Simulation summary

zinc-blende BAs, nitrogen substituting for arsenic (N_As); DD-RSH-CAM; shortest N–B bond length, q = -1: 1.54 Å; off-centre displacement of the N atom at charge -1: 0.50 Å
monoclinic B4C [Cm], nitrogen substituting for carbon (N_C), at the 2a Wyckoff position with 4 B nearest neighbours, average distance 1.56 Å; HSE06; shortest N–B bond length, q = +1: 1.39 Å; off-centre displacement of the N atom at charge +1: 0.02 Å; shortest N–B bond length, q = -1: 1.41 Å; off-centre displacement of the N atom at charge -1: 0.63 Å